Calculated properties

As1 In3 Te3 (Pmm2); DFT (r2SCAN); density 5.49 g cm⁻³; energy relative to competing phases 13 meV/atom; cohesive energy 2.83 eV per atom
CaPo (P63/mmc); r2SCAN+rVV10; density 5.99 g cm⁻³; cohesive energy 3.95 eV per atom; vs experiment: CaPo (halite type, Fm-3m): density 6.04 g/cm³
ScTi2Co2Sb3 (Pmn21); r2SCAN+rVV10; density 6.89 g cm⁻³; energy relative to competing phases 68 meV/atom; cohesive energy 4.77 eV per atom
ordered In₂.₅Ga₀.₅O₄ (F4̄3m); r2SCAN+rVV10; density 6.81 g cm⁻³; energy relative to competing phases 175 meV/atom; cohesive energy 4.48 eV per atom; DOS at E_F 0.18 per eV per atom
RuGe (Pm-3m); DFT (r2SCAN); density 10.58 g cm⁻³; cohesive energy 5.30 eV per atom; DOS at E_F 0.182 per eV per atom
AgScTe₂ (silver scandium telluride) (P3m1); r2SCAN+rVV10; density 5.89 g cm⁻³; energy relative to competing phases 48 meV/atom; cohesive energy 3.98 eV per atom
AlCP2N3 (P21/m); DFT (r2SCAN); density 3.22 g cm⁻³; cohesive energy 5.23 eV per atom
W₂CuAl₄Si (tungsten copper aluminum silicide) (P4̄m2); DFT (r2SCAN); density 8.35 g cm⁻³; cohesive energy 4.96 eV per atom; DOS at E_F 0.364 per eV per atom
HfTe₅ (hafnium telluride) (Cmcm); vdW-DF3-opt2; density 5.81 g cm⁻³; energy relative to competing phases 42 meV/atom; DOS at E_F 0.11 per eV per atom; vs experiment: density 6.858 g/cm³ (X-ray lattice constants)
Ni3SeS2 (Imm2); DFT (r2SCAN); density 5.30 g cm⁻³; energy relative to competing phases 80 meV/atom; cohesive energy 4.08 eV per atom; DOS at E_F 0.77 per eV per atom
In15 Mg2 N24 Sn2 Y5 (P3); DFT (r2SCAN); density 6.35 g cm⁻³; cohesive energy 4.28 eV per atom
Mg₃N₂ (magnesium nitride) (Ia3̄); DFT (r2SCAN); density 2.74 g cm⁻³; energy relative to competing phases -366 meV/atom; cohesive energy 3.86 eV per atom; vs experiment: density 2.71 g/cm³ (body-centred cubic), cohesive energy 439.58 kcal/mol (0 K)